HSE06 run on galena (PbS) (space group No. 225), substitutional carbon on the sulfur site finished: minimum C–S interatomic distance in charge state +4 = 1.58 Å, C dopant offset from the lattice site at q = +4 = 3.45 Å, minimum C–S interatomic distance in charge state +3 = 1.63 Å, C dopant offset from the lattice site at q = +3 = 3.37 Å, minimum C–Pb interatomic distance in charge state -2 = 2.59 Å, C dopant offset from the lattice site at q = -2 = 0.00 Å
HSE06 run on zinc-blende ZnS (space group F-43m), C on S's site (remark: this charge state isn't settled) finished: minimum C–S interatomic distance in charge state +4 = 1.68 Å, C dopant offset from the lattice site at q = +4 = 2.43 Å, minimum C–S interatomic distance in charge state +3 = 1.77 Å, C dopant offset from the lattice site at q = +3 = 2.29 Å, minimum C–S interatomic distance in charge state +2 = 1.72 Å, C dopant offset from the lattice site at q = +2 = 1.14 Å